When CH3CO* on Al/Co-terminated CoAl(110) is calculated with RPBE//rev-vdW-DF2 (remark: the same calculation in rev-vdW-DF2 missed its lab check), the reaction energy to form it from the gases CH4, H2O and H2 is 2.22 eV.
We ran HSE06 on r2SCAN geometries on a Ga atom (bonded to 4 O at 1.78 to 1.91 Å) in amorphous In-Ga-Zn oxide (In:Ga:Zn = 4:2:3) (defect-free, quenched sample 5) (remark: such values missed their lab check; a learned potential made the glass; the sign means little, as η is near 1) and found that its ⁷¹Ga QCC (C_Q) is -24.4 MHz.
When an Si_Al + C_N complex at the (11-20)-plane 180° domain wall in wurtzite AlN (inversion boundary with armchair geometry, one defect of charge 0 per 107 Å² of boundary, on sites (0.333, 0.667, 0) and (-0.333, 0.333, 0) of the nonpolar prototype cell) is calculated with r2SCAN+rVV10, the shortest bond length of C in the energetically favored domain is 1.78 angstrom and the net atomic charge of C from Bader analysis, preferred domain is -3.05 e.
We ran HSE06 on an interstitial H atom in wurtzite gallium mononitride (P63mc, No. 186) (defect charge of +1) (remark: rough, as an atom is too loosely held to be harmonic) and found that its minimum principal value of the onsite force-constant tensor Φ_ii of the hydrogen atom is 1.2 eV/Å², its middle eigenvalue of the on-site force-constant matrix of H is 1.2 eV/Å² and its largest eigenvalue of the on-site force-constant matrix of H is 47.7 eV/Å².
We ran r2SCAN on N bound to the Si vacancy in nickel monosilicide (Pnma, No. 62) (N coordinated by 2 Si and 2 Ni, one Ni displaced from its lattice site onto the Si sublattice) and found that its net Bader charge of nitrogen is -1.90 e and its N Bader volume is 11.5 Å³.
When the etch step *HfF2 + HF(g) → *HfF2-F + H (on 1 O) (HF splitting its H-F bond) on fluorinated monoclinic HfO2(001), with 7.6 bridging F per nm² (periodic surface cell, 1.06 nm² in area) is calculated with r2SCAN+rVV10 (remark: not checked against measurements; the surface is metastable, as it has a lower form), the ΔE from the separated reactants to the product is -1.67 eV.
When the bond-breaking step that turns adsorbed SiCl3F into adsorbed SiCl3 plus fluorine adatom on Co/Si-terminated CoSi(100) is calculated with rev-vdW-DF2 (remark: this method missed its lab check; DFT didn't follow the whole path), the reaction barrier measured from the adsorbed reactant is 0.36 eV and the transition-state energy referenced to the vapor-phase reactant is -0.23 eV.
We ran RPBE on IrZr (Cmcm, No. 63) (remark: not checked against measurements) and found that its (ħω_p,a)² is 30.6 eV², its square of the intraband plasma energy along the b axis is 5.70 eV² and its ħ²ω_p² (Drude, E ∥ c) is 13.6 eV².